[DFT (PBEsol)] trigonal K₃H₂F [P-3m1]: average electronic part of the relative permittivity = 2.543, orientationally averaged refractive index in the long-wavelength limit = 1.595, signed birefringence (n_ε − n_ω) = -0.017
[r2SCAN+D3(BJ)] In2AlGaS4 [Cm]: average electronic part of the relative permittivity = 8.162, orientationally averaged refractive index in the long-wavelength limit = 2.857
[r2SCAN+D3(BJ)-ATM] trigonal Fr₃HCl₂ [P-3m1]: average electronic part of the relative permittivity = 2.595, orientationally averaged refractive index in the long-wavelength limit = 1.611, signed birefringence (n_ε − n_ω) = 0.000
[DFT (r2SCAN)] InGa3S4Te2 [Cm]: average electronic part of the relative permittivity = 5.735, orientationally averaged refractive index in the long-wavelength limit = 2.395
[DFT (PBEsol)] monoclinic ordered Cs₁.₅K₀.₅AuBi [Pm] (remark: doubtful): average electronic part of the relative permittivity = 8.571, orientationally averaged refractive index in the long-wavelength limit = 2.928
[DFT (PBEsol)] trigonal SrCoO₆Br [P312], -0.5% uniaxial strain along [0001] (remark: doubtful): average electronic part of the relative permittivity = 7.984, orientationally averaged refractive index in the long-wavelength limit = 2.826
[DFT (PBEsol)] tetragonal Cu₂InBSe₄ [I-4] (remark: doubtful): average electronic part of the relative permittivity = 11.43, orientationally averaged refractive index in the long-wavelength limit = 3.380
[DFT (PBEsol)] trigonal K₂NaRhH₆ [P-3m1]: average electronic part of the relative permittivity = 2.870, orientationally averaged refractive index in the long-wavelength limit = 1.694, signed birefringence (n_ε − n_ω) = -0.035
[DFT (PBEsol)] cubic Mg₆NPSb₂ [Fm-3m] (remark: doubtful): average electronic part of the relative permittivity = 15.68, orientationally averaged refractive index in the long-wavelength limit = 3.960
[DFT (r2SCAN)] tetragonal ordered Mg₀.₂₅Cd₀.₂₅Zn₀.₅O [P-42m] (remark: doubtful: two programs disagree under PBEsol): average electronic part of the relative permittivity = 4.206, orientationally averaged refractive index in the long-wavelength limit = 2.051
[EV93] tetragonal AuIn₅S₄Se₄ [P-42m] (remark: doubtful): average electronic part of the relative permittivity = 6.900, orientationally averaged refractive index in the long-wavelength limit = 2.627
[DFT (PBEsol)] Au3Al2RhS6 [C2/m]: average electronic part of the relative permittivity = 10.14, orientationally averaged refractive index in the long-wavelength limit = 3.185
[DFT (PBEsol)] triclinic CsTaOBrCl₃ [P1]: average electronic part of the relative permittivity = 3.485, orientationally averaged refractive index in the long-wavelength limit = 1.867
[r2SCAN+D4] orthorhombic ordered Cs₂AuP₀.₅As₀.₅ [Amm2] (remark: doubtful): average electronic part of the relative permittivity = 6.308, orientationally averaged refractive index in the long-wavelength limit = 2.511
[DFT (PBEsol)] tetragonal KTl₂TaSe₄ [I-42m]: average electronic part of the relative permittivity = 6.928, orientationally averaged refractive index in the long-wavelength limit = 2.632, signed birefringence (n_ε − n_ω) = -0.365
[r2SCAN+D4] Rb3LuCl6 [R-3]: average electronic part of the relative permittivity = 2.377, orientationally averaged refractive index in the long-wavelength limit = 1.542, signed birefringence (n_ε − n_ω) = 0.005